Relaxed structures from a DFT study of C on P's site next to a vacancy of P in InP (F-43m)

They can include metastable forms, forms that only their symmetry keeps from distorting, and reference structures, such as a clean host or a free molecule. Many lattices were held, and may come from another functional. Learned potentials proposed many of the starting structures, and made any amorphous part.

A supercell with the defect (1 C, 108 In and 106 P atoms, charge +2), relaxed in r2SCAN:
215
Lattice="0 0 17.7201 0 17.7203 0 -17.7203 0 0" pbc="T T T"
In -8.872 2.958 0
In -2.945 3.018 0.014
In -11.799 5.92 0.001
In -5.906 5.928 0.003
In -14.761 8.853 0.002
In -8.861 8.865 0.006
In -2.951 8.886 0.038
In -11.818 11.81 0.009
In -5.901 11.785 0.043
In 0 11.754 0.05
In -5.968 17.707 0.014
In -14.755 14.762 0.064
P -4.455 1.501 1.439
P -16.212 1.504 1.525
P -10.336 1.478 1.484
P -13.271 4.448 1.499
P -7.4 4.451 1.467
P -1.477 4.473 1.481
P -16.238 7.388 1.485
P -10.336 7.394 1.487
P -4.431 7.393 1.485
P -13.292 10.332 1.48
P -7.386 10.329 1.503
P -1.495 10.359 1.543
P -16.292 13.3 1.512
P -10.336 13.279 1.486
P -13.258 16.236 1.484
P -7.416 16.236 1.485
P -4.381 13.24 1.591
In -0.016 3.011 2.949
In -5.932 14.78 2.941
In -8.876 0.004 2.974
In -11.817 2.941 2.971
In -5.951 2.995 2.965
In -14.763 5.921 2.968
In -8.861 5.927 2.972
In -2.96 5.938 2.978
In -17.702 8.867 2.968
In -11.815 8.862 2.97
In -5.868 8.892 2.975
In -14.768 11.78 2.969
In -8.857 11.817 2.974
In -11.802 14.744 2.976
In -14.755 17.656 2.959
In -2.729 11.938 3.169
In -3.273 0.293 3.284
In -17.648 14.29 3.43
P -13.313 1.452 4.428
P -7.358 1.451 4.438
P -16.241 4.433 4.438
P -10.334 4.426 4.436
P -4.429 4.43 4.434
P -13.303 7.401 4.446
P -7.364 7.404 4.429
P -1.475 7.399 4.442
P -10.336 10.338 4.438
P -4.378 10.386 4.418
P -13.304 13.285 4.435
P -7.361 13.283 4.437
P -16.292 16.208 4.42
P -10.336 16.235 4.441
P -1.427 1.494 4.466
P -16.294 10.381 4.459
C -1.483 13.223 4.498
P -4.381 16.13 4.48
In -0.179 11.905 5.815
In -2.729 14.551 5.782
In -14.768 2.944 5.911
In -8.853 2.941 5.909
In -2.954 2.992 5.949
In -17.718 5.925 5.909
In -11.819 5.913 5.91
In -5.917 5.912 5.914
In -14.794 8.892 5.906
In -8.856 8.861 5.913
In -2.974 8.868 5.916
In -11.82 11.807 5.913
In -5.879 11.801 5.919
In -8.857 14.746 5.904
In -14.768 14.751 5.94
In -11.818 17.711 5.91
In -5.901 17.677 5.936
In 0.001 17.671 5.966
P -16.294 13.261 7.339
P -4.378 13.302 7.334
P -16.243 1.468 7.385
P -10.339 1.47 7.379
P -4.422 1.464 7.378
P -13.293 4.426 7.379
P -7.385 4.425 7.382
P -1.46 4.446 7.402
P -16.241 7.39 7.383
P -10.337 7.384 7.383
P -4.437 7.381 7.387
P -13.295 10.336 7.384
P -7.379 10.339 7.382
P -1.491 10.351 7.37
P -10.336 13.282 7.382
P -13.292 16.24 7.388
P -7.386 16.218 7.391
P -1.495 16.177 7.361
In -17.718 8.884 8.836
In -14.794 11.814 8.829
In -5.868 14.746 8.828
In -2.951 17.682 8.834
In -17.715 2.946 8.866
In -5.908 2.949 8.853
In -11.81 2.955 8.855
In -14.763 5.911 8.855
In -8.863 5.906 8.86
In -2.959 5.918 8.867
In -11.815 8.862 8.858
In -5.917 8.857 8.863
In -8.856 11.807 8.859
In -2.973 11.805 8.852
In -17.702 14.753 8.853
In -11.816 14.75 8.858
In -14.761 17.718 8.867
In -8.861 17.714 8.855
P -13.285 1.477 10.335
P -7.386 1.475 10.329
P -1.485 1.458 10.313
P -16.241 4.431 10.333
P -10.338 4.429 10.335
P -4.434 4.428 10.332
P -13.29 7.385 10.336
P -7.388 7.38 10.34
P -1.471 7.401 10.319
P -16.241 10.337 10.33
P -10.337 10.337 10.337
P -4.437 10.334 10.339
P -13.304 13.274 10.319
P -7.365 13.291 10.316
P -1.475 13.278 10.321
P -16.238 16.236 10.333
P -10.336 16.233 10.326
P -4.431 16.235 10.327
In -17.708 0.008 11.784
In -11.8 -0.001 11.8
In -2.953 2.946 11.789
In -14.758 2.96 11.806
In -8.859 2.956 11.808
In -17.715 5.927 11.793
In -11.81 5.912 11.808
In -5.909 5.907 11.813
In -14.763 8.866 11.809
In -8.863 8.86 11.814
In -2.959 8.853 11.802
In -17.718 11.812 11.796
In -11.819 11.811 11.807
In -5.917 11.806 11.808
In -8.861 14.749 11.793
In -2.96 14.743 11.783
In -14.763 14.752 11.799
In -5.906 17.717 11.792
P -1.477 16.24 13.247
P -16.243 1.475 13.287
P -10.337 1.478 13.286
P -4.436 1.479 13.28
P -13.288 4.433 13.287
P -7.385 4.43 13.29
P -1.496 4.455 13.265
P -16.241 7.387 13.289
P -10.338 7.385 13.291
P -4.434 7.388 13.291
P -13.293 10.341 13.295
P -7.385 10.338 13.295
P -1.46 10.319 13.274
P -16.241 13.282 13.288
P -10.334 13.284 13.294
P -4.429 13.287 13.29
P -13.271 16.221 13.272
P -7.4 16.254 13.269
In -14.72 0.002 14.722
In -17.712 3.006 14.714
In -2.954 11.771 14.728
In -5.951 14.756 14.725
In -0.016 14.772 14.71
In -2.945 17.706 14.702
In -8.872 0 14.762
In -11.808 2.962 14.758
In -5.91 2.958 14.762
In -14.759 5.914 14.76
In -8.859 5.912 14.764
In -2.953 5.931 14.774
In -17.714 8.854 14.773
In -11.81 8.865 14.765
In -5.908 8.867 14.771
In -14.768 11.81 14.776
In -8.853 11.811 14.779
In -11.817 14.75 14.779
P -13.287 1.476 16.244
P -7.389 1.48 16.24
P -1.524 1.514 16.206
P -16.244 4.433 16.245
P -10.337 4.434 16.241
P -4.436 4.44 16.241
P -13.285 7.385 16.243
P -7.386 7.391 16.245
P -1.427 13.254 16.226
P -16.212 16.196 16.217
P -10.336 16.236 16.243
P -4.455 16.281 16.219
P -1.485 7.407 16.262
P -16.243 10.335 16.252
P -10.339 10.342 16.25
P -4.423 10.343 16.256
P -13.313 13.293 16.269
P -7.358 13.282 16.269
In -17.398 0.328 17.392
In -3.274 14.436 17.427
In -11.796 0.004 17.716
In -14.72 2.999 17.718
In -17.708 5.937 17.712
In -8.876 14.746 17.716
